orthorhombic GaCaSi$_3$ (Fmm2); GGA-PBE (remark: doubtful: the cell and its end members may not have kept one structure); mixing energy relative to CaGa$_4$ and CaSi$_4$ in the C2/m structure: 14.57 meV/atom
tetragonal Ga$_2$CaSi$_2$ (I4/mmm); GGA-PBE (remark: doubtful: the cell and its end members may not have kept one structure); mixing energy relative to CaGa$_4$ and CaSi$_4$ in the C2/m structure: 64.19 meV/atom